r²SCAN gives a (112̄0) thin film of ZrLiSe₂ (with a thickness of about 11 Å) a work function of 4.2 eV.
PBEsol gives substitutional vanadium on the niobium site (next to 13 Nb and 1 Pd) in PdNb₂ [P4/nmm, no. 129] (1-in-16 replacement) a substitution energy of 0.3 eV.
HSE12s predicts that a neutral Y vacancy in Y3MnAl3Ge2 [P-62m] (27-atom cell) (remark: not the ground state) has a density of states within about 0.4 eV of the Fermi level of 0.351 states/eV per atom, a spin polarisation near the Fermi level of 1.30 % and a largest spin moment on one atom of 4.327 μB.
PET-MAD-S 1.6 (machine-learned potential) gives Hf6IrPt [Pm-3] a volume of 19 Å³/atom.
r²SCAN predicts that CdZnAu₄Si₂Se₈ [Pm, no. 6] has an energy of mixing from Au2CdSiSe4 and Au2ZnSiSe4 in the Pmn21 structure of 1.358 meV/atom.
r²SCAN gives substitutional lead on the platinum site in isoferroplatinum (Pt₃Fe) (1-in-24 replacement) (remark: not the ground state) a substitution energy of 1.3 eV.
HSE06 gives substitutional phosphorus on the tellurium site (site 3 of 3) in Sr₂GeTe₄ [Ama2, no. 40] (1-in-16 replacement) a substitution energy of 2.3 eV.
r²SCAN+D3(BJ) predicts that a nanosheet of ZrHf₂S₃Se₃ [P31m, no. 157] (3L) (remark: doubtful) has an ionization energy of 6.2 eV.